Simulation summary

PBE predicts that α-quartz silicon(IV) oxide ((10-10) biaxial strain, ε = +2.4%) has a strain-induced change in total energy of 4.000 meV per atom and a direction-averaged in-plane stress σ<sub>ip</sub> (positive for tension) of 2.241 GPa. PBEsol predicts that defect chalcopyrite zinc indium selenide (remark: doubtful) has a total (electronic + ionic) dielectric constant of 11.6.